Calculated properties

crystal  space group  system  method  remark  result
OH/H co-terminated Ge(100)-(2×1), one of each per dimer, OH aligned on one side of the row  -  recoil ejection of H from the surface, outward normal impulse on an outermost hydrogen atom bound to 1 surface oxygen atom, 1.28 nm² simulation cell at 0 K  r2SCAN  this method missed its lab check on differences between elements' cohesive energies  vertical dissociation energy for removing a neutral hydrogen atom at fixed geometry 4.77 eV
hydroxylated (001) face of monoclinic-phase ZrO2 with bridge-bonded OH at an areal density of 7.5 nm⁻²  -  band of the Si-O stretch of O bonded to Si and two Zr (mixed with the skeletal bend at Si bonded to three C and O; one mode per cell) at the reacting site after the step O-H* + SiMe3(NMe2) → O-SiMe3* + HNMe2, A_cell = 1.1 nm²  PBEsol  not checked against measurements; the product may have lower forms  out-of-plane IR intensity per cell 200 km/mol
SiMe4 adsorbed on bare GaN(10-10)  -  intact molecule, surface coverage 1.01 nm^-2  r²SCAN+rVV10  -  minimum nonbonded C(ads)···Ga(surf) distance 2.79 angstrom; largest C-H bond length change upon adsorption 0.011 angstrom
amorphous oxide with a metal composition of In:Ga:Zn = 1:1:4  -  Zn atom (bonded to 4 O; 3.77 Å from the defect) at an O vacancy with one H 3.6 Å away (charge -1; as H on metal; the missing O was bonded to 2 In and 2 Zn; the metals nearest to the vacant site are In at 1.8 Å, In at 2.1 Å, Zn at 2.3 Å, Zn at 2.4 Å and In at 3.5 Å)  LAK on r²SCAN geometries  such values missed their lab check; a learned potential made the glass; it may ionize in a larger cell; metals trap two of the electrons, and in HSE06 such forms are almost never as stable as charge +1  nuclear quadrupole coupling constant C_Q of ⁶⁷Zn -26.6 MHz
magnesium oxide  -  Ti(Mg)–V(Mg) pair, charge +1, spin 1/2, about Cs symmetry, nucleus: Ti with 6 O at 1.87 to 2.11 Å, part of the defect, 4.57 Å from the atom with the most spin  HSE06  transition-metal guests' couplings missed their lab check; HSE06, which gave the structure, may spread the hole too far  principal value of A(⁴⁷Ti) with the smallest magnitude 0.01 MHz; principal titanium-47 hyperfine parameter of intermediate magnitude 0.02 MHz; principal titanium-47 hyperfine parameter of greatest magnitude -0.10 MHz; core-polarization contribution to the ⁴⁷Ti isotropic hyperfine coupling -0.04 MHz
nitrogen interfacial diffusion at the coincidence-lattice interface of Cu(111) against O-terminated SiO2 α-quartz (0001)  -  4:1 coincidence cell, rotation angle 0°, SiO2 strained by 2.8% and 2.8%  r2SCAN  this method missed its lab check; an idealized interface; some host atoms leave their sites in the lowest form  interstitial N migration energy along [-101] 0.55 eV; interstitial N migration energy along [1-21] 0.55 eV
a 5-atom Fe cluster on Pt(111)  -  lowest flat-lying form  r²SCAN+rVV10  includes a change of the slab's own moment  shortest Fe-Fe bond length in the cluster 2.51 angstrom; shortest interatomic distance to Pt in the surface 2.43 angstrom; net Bader charge of the cluster 2.70 e; net Hirshfeld spin moment of the cluster 17.8 μ_B; cluster–support adhesion energy, E_adh (gas-phase cluster fixed in the adsorbed geometry as reference, positive for binding) 15.65 eV
rutile tin dioxide  -  Au(Sn) defect, charge -1, spin 1, about D2h symmetry, nucleus: O with 2 Sn at 2.02 Å and 1 Au at 2.13 Å, 2.13 Å from the atom with the most spin, mean of 2 alike  PBEsol on HSE06 geometries  the ground state is unsure  ¹⁷O A_iso -61.7 MHz; anisotropic part b of the ¹⁷O hyperfine interaction (A∥ = a_iso + 2b) -9.21 MHz; oxygen-17 quadrupole coupling constant (QCC) 7.70 MHz; site spin magnetisation (Voronoi-cell integration) 0.124 electrons
F⁻-mediated splitting of SiF3-OSi(OH)3 (SiO2 model cluster) at its Si–O bond under aqueous conditions  -  microsolvated by 6 extra waters, 1 mol/L etchant, associative route  ωB97M-V/SMD//B3LYP-D4  this method missed its lab check  ΔG(separated reactants → adduct Int4) at 25 °C -35.0 kJ/mol; Gibbs free energy at 25 °C of the fifth transition structure (breaking Si–O bond) referenced to the infinitely separated reactants -25.7 kJ/mol; product-complex free energy at 25 °C, referenced to the free reactants -38.8 kJ/mol
amorphous In-Ga-Zn oxide (In:Ga:Zn = 2:1:3)  -  Zn atom (neighbours O at 1.98, 2.00, 2.17 and 2.18 Å; H at 1.67 Å; nearest metal Zn at 2.64 Å; 1.67 Å from the defect) at an O vacancy with one H 2.6 Å away (charge -1; as H on metal; the missing O was bonded to 3 In and 1 Zn; the metals nearest to the vacant site are In at 1.8 Å, Zn at 2.3 Å, In at 2.3 Å, In at 2.6 Å and Zn at 2.8 Å)  r2SCAN  not checked against measurements; a learned potential made the glass; it may ionize in a larger cell; metals trap two of the electrons, and in HSE06 such forms are almost never as stable as charge +1; without the cell's charged background, about 0.2 eV higher per unit of positive charge; with the core hole its sign may differ  Zn 1s BE shift (initial state only) vs. mean Zn BE of the defect-free film 0.33 eV; ΔEB(Zn 1s, initial state) with respect to the same site in the defect-free cell -0.27 eV
gaseous OsO3F  -  name: fluorotrioxoosmium  binary-encounter-Bethe (BEB) theory on G0W0 levels//ωB97X-D3(BJ)  not checked against measurements  Maxwellian electron-impact ionization rate coefficient at Te = 2 eV 8.3e-17 m³/s; Maxwellian electron-impact ionization rate coefficient at Te = 3 eV 9.1e-16 m³/s; Maxwellian electron-impact ionization rate coefficient at Te = 5 eV 7.8e-15 m³/s; Maxwellian electron-impact ionization rate coefficient at Te = 10 eV 5.1e-14 m³/s
SiH3CH3* dissociating to CH3* + SiH3* on Co/Si-terminated CoSi(100) carrying 0.6 preadsorbed iPr-dad per square nanometre  -  1.56 nm² cell, iPr-dad: 1,4-diisopropyl-1,4-diazabutadiene  RPBE//rev-vdW-DF2  an adsorbed state may be short-lived; it may split as it lands; the barrier may be too high, as the path starts above the reactants' lowest state  reaction barrier measured from the adsorbed reactant 1.28 eV
an S vacancy with added H near the interface of amorphous HfO2 on monolayer MoS2  -  1.5 Å into the monolayer MoS2 from interface 1  r²SCAN+rVV10  one site in one model; the passivant doesn't stay bonded at the defect; its depth differs with its charge; this method missed its lab check  O-H bond length, charge state +1 0.971 angstrom; harmonic ν(O-H) at charge state +1 3568 cm^-1; anharmonic O-H stretch vibration wavenumber, q = +1 3315 cm^-1; harmonic O-D stretching-mode wavenumber in the +1 charge state 2597 cm^-1; anharmonic O-D stretch wavenumber at charge state +1 2464 cm^-1
Zr diffusion along the [1-100] symmetric tilt boundary with a (11-22) boundary plane in hcp Ru  -  -  PBEsol  the same calculation in r2SCAN missed its lab check  Em(Zr_Ru–V_Ru) along [1-100] 2.91 eV; Em(Zr_Ru–V_Ru) along [11-2-3] 2.32 eV
tetragonal STO  I4/mcm  Na(Sr)–Sc(Ti) pair, charge -1, spin 1/2, about C1 symmetry, nucleus: O with 2 Ti at 2.05 to 2.07 Å, 1 Na at 2.74 Å and 2 Sr at 2.74 to 2.81 Å, with the most spin  HSE06  this charge is never the stable one; some of the distortion may be the host's own  principal component of A(¹⁷O) with the smallest absolute value 66.7 MHz; ¹⁷O principal hyperfine coupling constant (middle by magnitude) 67.1 MHz; principal component of A(¹⁷O) with the largest absolute value -261 MHz; core contribution to the ¹⁷O Fermi contact term 94.5 MHz
reaction Ti(CH3)2Cp2(g) + 2/3 Si3H8(g) → TiSi2(s) + 4 CH3CCH(g) + 8/3 H2(g)  -  -  rev-vdW-DF2  this method missed its lab check, putting depositions too far uphill  ΔEel for the reaction 5.70 eV; reaction free energy ΔG(T = 200 °C, pi = 1 bar for each gas) 1.78 eV; reaction free energy ΔG(T = 300 °C, pi = 1 bar for each gas) 1.04 eV; reaction free energy ΔG(T = 400 °C, pi = 1 bar for each gas) 0.30 eV
interstitial hydrogen near the Si3N4/Si(111) heterointerface  -  d = 0.8 Å from interface 2 into a-Si3N4, bonding: 1 N (q = +1), 1 Si (q = -1)  HSE06  one site in one model  net spin magnetic moment in charge state -1 0.00 μ_B; shortest bond distance from the H atom, to a neighbouring Si, charge state -1 1.522 angstrom; IAO atomic charge of H for the defect in charge state -1 -0.20 e
gallium arsenide  -  Si(i) defect, ground-state configuration along the migration path  r2SCAN  a rival form or path lies close; this method missed its lab check  algebraically smallest eigenvalue of Pij, the elastic dipole tensor, in the 0 charge state (positive if the crystal expands) 7.3 eV; second-largest principal component of the elastic dipole tensor for charge state 0 (positive if the defect expands the lattice) 9.4 eV; elastic dipole tensor, max. principal value (q = 0, > 0 for expansion) 20.2 eV
ordered Hf0.5Zr0.5O2  Pc  Ga(Hf)–Ta(Hf) pair, polar orthorhombic phase, alternating Hf/Zr (001) layers, charge state -2  r2SCAN  such values missed their lab check  initial-state O 1s core-level binding energy shift relative to the pristine crystal for an atom 1.3 Å from the defect center -0.20 eV; initial-state O 1s core-level binding energy shift relative to the pristine crystal for an atom 1.6 Å from the defect center -0.53 eV; initial-state O 1s core-level binding energy shift relative to the pristine crystal for an atom 2.3 Å from the defect center -0.39 eV; initial-state O 1s core-level binding energy shift relative to the pristine crystal for an atom 2.7 Å from the defect center -0.32 eV; initial-state O 1s core-level binding-energy shift relative to the perfect crystal (single atom 2.9 Å from the defect center, lower value of the 2 inequivalent sites at that distance) -0.37 eV; initial-state O 1s core-level binding energy shift relative to the pristine crystal for an atom 2.9 Å from the defect center (higher value of 2 inequivalent site types at that distance) -0.04 eV
the reaction RhCl(CO)2* → Rh(CO)2* + Cl* on Rh(211) precovered with 10.3 B per nm²  -  1.07 nm² cell  r²SCAN+rVV10//rev-vdW-DF2  the same calculation in rev-vdW-DF2 missed its lab check on clean surfaces' barriers; it may split as it lands; the slab's lower magnetic state isn't used  reaction barrier measured from the adsorbed reactant 0.27 eV
Al(C2H5)3* → Al(C2H5)2* + C2H5* on the Al/Cu-terminated θ-CuAl2(101) surface  -  -  RPBE//rev-vdW-DF2  it probably has a faster way to split; no saddle, as the path falls straight to the products  activation energy along the proposed path, from the adsorbed reactant 0.05 eV; maximum energy along the proposed reaction path, relative to the gas-phase reactant 0.13 eV
bare anatase TiO2(101)  -  O atom (bonded to C, and to Ti of the surface; accepting an H bond from O) of intact adsorbed acetylacetone (enol), coverage 0.86 per nm²  r²SCAN on r²SCAN+rVV10 geometries  -  ground-state partial charge on O from Bader analysis -1.23 e; Bader charge of O with the core hole (hole charge included) -0.75 e; increase in the adsorbate's Bader electron population with the core hole (an overestimate of the charge transfer) 0.13
gaseous GeMe3(NEtMe)  -  name: (ethylmethylamino)trimethylgermane  G0W0@ωB97X-D3(BJ)//ωB97X-D3(BJ)  -  IE of occupied level 13, numbered from the top with degenerate levels merged 19.4 eV
amorphous indium-gallium oxide (2:1 In:Ga)  -  O atom (of a hydroxyl; neighbours In at 2.17 Å (which has 6 O), In at 2.20 Å (6 O), In at 2.44 Å (6 O); H at 1.020 Å; 1.02 Å from the defect) at interstitial H (charge +1; as a hydroxyl; nearest metals In at 2.5 Å, In at 2.6 Å, In at 2.8 Å, Ga at 2.8 Å and In at 3.1 Å), broadening = 1 eV, energy calibrated to expt. ZnO peak  r²SCAN with half a core hole  such values missed their lab check; a learned potential made the glass  onset energy of the oxygen K-edge NEXAFS spectrum at the 0.25 Mb level 533.08 eV; center of mass of the O K-edge XAS spectrum between 528 and 548 eV 539.76 eV; energy of the 1st of 2 peaks in the oxygen K-edge X-ray absorption spectrum 534.8 eV; absorption peak position E_peak at the O K edge (peak 2 of 2) 540.8 eV